triclinic Cs2Sb3As3Te [P-1, no. 2] | r2SCAN+rVV10 | calculated Eg^dir: 1.25 eV
Ba3Cd2As2S2 [R-3m] | hybrid DFT (HSE06) | calculated Eg^dir: 1.44 eV